First-principles data

PET-OMAD-S (machine-learned potential) run on TiW [Cmmm], +3% biaxial strain in the (010) plane finished: E_strain = 15.87 meV per atom, average in-plane stress (tensile positive) = 5.142 GPa
GW (G0W0 from PBE) run on LaAgO2 [P63/mmc], at 10 GPa finished: theoretical lowest direct band-gap energy E_dir = 4.367 eV